DFT results

LAK on r2SCAN geometries predicts that an O atom (bonded to 1 In and 3 Zn; 2.98 Å from the defect) at an O vacancy (charge +2; the missing O was bonded to 1 In, 1 Ga and 1 Zn; nearest metals Zn at 2.3 Å, Zn at 2.8 Å, Ga at 3.0 Å, Ga at 3.0 Å and In at 3.2 Å) in a-InGaZnO$_{4}$ model prepared by cooling at 3 K/ps (remark: such values missed their lab check; a learned potential made the glass) has a ¹⁷O quadrupole coupling constant (C_Q) of -2.87 MHz.